Computed values

formula & space group & system & functional & remark & result \\
\hline
Zr2AlC (zirconium aluminum carbide) & C2/m & - & LAK & - & theoretical energy gap 0.0 eV \\
AgCd2InS4 (silver cadmium indium sulfide) & I-42m & - & r2SCAN+D3(BJ)-ATM & - & theoretical energy gap 1.1 eV \\
Pb2CdS3 (lead cadmium sulfide) & Immm & (001) biaxial strain, ε_∥ = +4.5%, ε_⊥ = 0 & PBEsol & - & strain energy E_s 39.91 meV/atom; mean in-plane stress σ_∥ (positive = tensile) 5.416 GPa \\
Sn2CGe & P3m1 & - & HSEsol+SOC & - & V/N 21 Å³ per atom \\
Pb3WO6 (lead tungsten oxide) & C2/m & - & HSEsol & - & V/N 15 Å³ per atom \\
BaTiTa2O8 (barium titanium tantalum oxide) & C2/m & - & MS0 & - & theoretical lowest direct band-gap energy E_dir 3.643 eV \\
MoAs (molybdenum arsenide) & P4/nmm & - & PBEsol & - & electronic DOS in a window of about ±0.2 eV centered on the Fermi energy 0.532 states/eV per atom; mean carrier speed at the Fermi energy 5.287 10⁵ m/s; intraband plasma frequency ω_p (isotropic average) 5.812 eV; ω_p (basal plane) 6.010 eV; ħω_p,c 5.394 eV; ρ × λ (directional average) 9.109 10⁻¹⁶ Ω m² \\
MnSF & P3m1 & - & r2SCAN+rVV10 & not the ground state & V/N 16 Å³ per atom \\
SiGe7 & P-4m2 & -1% uniaxial strain along [110] & Tersoff (force field) & - & lowest Γ-point phonon frequency excluding acoustic modes (imaginary reported as negative) 100.2 cm⁻¹ \\
GaAl6P4As3 & R3m & - & PET-OMat-S (machine-learned potential) & - & V/N 22 Å³ per atom \\
Mo2WAl & Fm-3m & - & rev-vdW-DF2 & - & electronic DOS in a window of about ±0.2 eV centered on the Fermi energy 0.865 states/eV per atom; mean carrier speed at the Fermi energy 4.345 10⁵ m/s \\
BeZnSe2 (beryllium zinc selenide) & P-4m2 & - & PET-MAD-S 1.6 (machine-learned potential) & - & ΔE (vs. Pmn21 phase) 3.91 meV/atom \\